1. amorphous form of Ga2O3, O atom (bonded to 3 Ga; 2.73 Å from the defect) at an O vacancy (charge 0; the missing O was bonded to 3 Ga; nearest metals Ga at 1.6 Å, Ga at 1.6 Å, Ga at 3.0 Å, Ga at 3.1 Å and Ga at 3.8 Å): LAK on r2SCAN geometries (remark: such values missed their lab check; a learned potential made the glass; the sign means little, as η is near 1) NQCC C_Q for ¹⁷O -3.59 MHz
2. amorphous InGaZnO4 with a low mass density of 5.24 g cm⁻³, O atom (bonded to 1 In, 1 Ga and 2 Zn; 3.87 Å from the defect) at interstitial H (charge +1; as a hydroxyl; nearest metals Zn at 2.7 Å, Zn at 2.7 Å, Zn at 2.7 Å, Zn at 3.5 Å and In at 3.8 Å): LAK on r2SCAN geometries (remark: such values missed their lab check; a learned potential made the glass; the sign means little, as η is near 1) NQCC C_Q for ¹⁷O -2.89 MHz
3. amorphous indium zinc oxide with an atomic In:Zn ratio of 1:3, O atom (bonded to 1 In and 3 Zn; 3.71 Å from the defect) at interstitial H (charge -1; as H on metal; nearest metals Zn at 1.7 Å, Zn at 1.8 Å, Zn at 2.5 Å, Zn at 2.6 Å and Zn at 3.0 Å): r²SCAN (remark: such values missed their lab check; a learned potential made the glass; usually not the lowest form at this charge; includes a lasting rearrangement of the glass) NQCC C_Q for ¹⁷O 1.86 MHz, EFG tensor asymmetry 0.83
4. non-crystalline In–Ga–Zn oxide with [In]:[Ga]:[Zn] = 2:3:1, O atom (bonded to 1 In, 2 Ga and 1 Zn; 3.23 Å from the defect) at interstitial H (charge +1; as a hydroxyl; nearest metals Ga at 2.6 Å, In at 2.6 Å, Ga at 2.7 Å, In at 2.8 Å and In at 3.0 Å): LAK on r2SCAN geometries (remark: such values missed their lab check; a learned potential made the glass) NQCC C_Q for ¹⁷O 3.89 MHz